Computed values

When SrPt2Hg3 (P6/mmm, hexagonal) (keeping the SrPt2Zn3 lattice) is calculated with r2SCAN, the density of states within about 0.2 eV of the Fermi level is 0.369 states/eV per atom. When TaIr2Cu (I4/mmm) is calculated with BLYP, the density of states within about 0.2 eV of the Fermi level is 0.529 states/eV per atom and the mean Fermi velocity is 5.291 10⁵ m/s.